First-principles data

Formula & Symmetry & Method & Enthalpy of formation [eV atom⁻¹] \\
\hline
Fe2Sr3O4Cl2 & I4/mmm & r2SCAN+rVV10 & -2.45 \\
Zr2Nb2AlGa & I4mm & MACE-MPA-0 (machine-learned potential) & -0.37 \\